DFT results

Formula & Symmetry & Case & Method & Remark & Result \\
\hline
Ca2Nd2NiMnO8 & P21 & - & DFT (r2SCAN) & 4f moments left out; the magnetic order is undecided & largest atomic moment 2.56 μB; magnetisation 0.00 T; lead of parallel spins over the best other order 0.0 meV per magnetic atom \\
Ta2Mn3Ru(11-20) slab & P63/mmc, no. 194 & - & DFT (r2SCAN) & - & surface energy 2.66 J/m2 \\
ordered Sr0.875Ca0.125Cu2SiSe4 & P1, no. 1 & - & r2SCANh & - & computed band gap 1.91 eV \\
MgGa2SiN4 & I-42m, no. 121 & N interstitial & r2SCAN, against HSE06's band edges & - & defect's donor level, below the conduction-band bottom 2.32 eV; defect's acceptor level, above the valence-band top 3.10 eV; defect's deepest level, from the nearer band edge 1.87 eV \\
Ba3CdO(310) slab & I4/mcm, no. 140 & - & r2SCAN+rVV10 & - & surface energy 0.55 J/m2 \\
WCr2(103) slab & I4/mmm, no. 139 & - & DFT (r2SCAN) & - & surface energy 3.02 J/m2 \\
Pd2TlPb3 & Fmm2, no. 42 & - & RPBE & +3.83 eV on another face & adsorption energy of OOH by RPBE 3.63 eV \\
MgIn2Te4 & I-4, no. 82 & - & HSE06 with spin-orbit coupling where it matters, at 300 K & - & density-of-states mass of the holes in HSE06 0.67 mₑ \\
Y2NiIn2Sn4 & Cmmm, no. 65 & - & r2SCAN+rVV10 & - & bulk modulus 70 GPa \\
ordered HgI1.75Br0.25 & P-1, no. 2 & - & r2SCAN+rVV10 & - & formation energy -0.35 eV/atom \\
Ni12Pt3Al(112) slab & P4/mmm, no. 123 & - & DFT (r2SCAN) & - & surface energy 2.17 J/m2 \\
CuCdGaS3 & Cc, no. 9 & - & r2SCAN+rVV10 & - & bulk modulus 77 GPa \\
HfV2O6 & Pbcn, no. 60 & - & hybrid DFT (HSE06) & the magnetic order is undecided & largest atomic moment 0.75 μB; magnetisation 0.26 T; lead of parallel spins over the best other order 0.0 meV per magnetic atom \\
Pb5Bi4(13-2) slab & C2/m, no. 12 & - & r2SCAN+rVV10 & - & work function 3.93 eV \\
ZrNiZn4 & R3m, no. 160 & - & DFT (r2SCAN) & - & density 7.79 g/cm³; energy above competing phases 131 meV/atom; cohesive energy 2.88 eV/atom; states at Fermi level 0.68 per eV per atom \\
Y2Sc2Ga2O & I4/mmm, no. 139 & - & DFT (r2SCAN) & - & formation energy -1.46 eV/atom \\
Ca2SnS4 & Cmmm, no. 65 & neutral S vacancy, S-rich chemical potentials & DFT (r2SCAN) & - & formation energy 2.07 eV \\
WB4 & P63/mmc, no. 194 & - & DFT (r2SCAN) & - & elongation of the equilibrium shape 1.37; flatness of the equilibrium shape 1; share of the equilibrium shape on its main form of face 45 %; mean surface energy of the equilibrium shape 3.22 J/m²; formation energy of a 5 nm particle -0.028 eV per atom; sphericity of the equilibrium shape 0.93 \\
RbLaFe4As4 & P4/mmm, no. 123 & - & DFT (r2SCAN) & - & bulk modulus 52 GPa \\
SnSiS4 & I-4 & - & hybrid DFT (HSE06) & - & computed least direct gap 3.44 eV; computed band gap with spin-orbit coupling 3.38 eV \\
ZnGaAlS4 & I-4, no. 82 & - & DFT (r2SCAN) & - & magnetic moment 0.00 μB/atom \\
Fe4CoGa2 & R-3m, no. 166 & - & DFT (r2SCAN) & - & shear modulus 65 GPa; Young's modulus 170 GPa \\
pyrochlore Lu2Sn2O7 & - & - & hybrid DFT (HSE06) & - & computed band gap 4.46 eV \\
Mg3ZnS4 & Pmn21 & - & hybrid DFT (HSE06) & - & computed least direct gap 4.26 eV \\
Ti3GeO8 & C222, no. 21 & - & G0W0 with spin-orbit coupling & - & computed band gap 4.19 eV \\
K2LiTa6O12(PO4)3(101) slab & P1, no. 1 & - & DFT (r2SCAN) & - & surface energy 0.90 J/m2 \\
Ba2NbO4(001) slab & I4/mmm, no. 139 & - & DFT (r2SCAN) & on (001), next to Ba and O & barrier to splitting gaseous H2 in r2SCAN 0.23 eV; energy of H2's fragments side by side in r2SCAN 0.19 eV; transition-state energy for splitting H2 in r2SCAN 0.23 eV \\
Ni25Si9 & P-3, no. 147 & - & DFT (r2SCAN) & - & density 7.90 g/cm³; energy above competing phases 12 meV/atom; cohesive energy 5.10 eV/atom; states at Fermi level 0.56 per eV per atom \\
8-MnP4 & C2/c, no. 15 & - & DFT (r2SCAN) & - & bulk modulus 143 GPa \\
inverse spinel Zn2SnO4 & Imma, no. 74 & - & hybrid DFT (HSE06) & - & computed band gap 2.82 eV \\
Co5Pt2(112) slab & C2/m, no. 12 & - & DFT (r2SCAN) & - & adsorption energy of O by r2SCAN -0.251 eV \\
CuHg2InSe4 & I-42m, no. 121 & - & r2SCAN+rVV10 & - & shear modulus 17 GPa; Young's modulus 46 GPa \\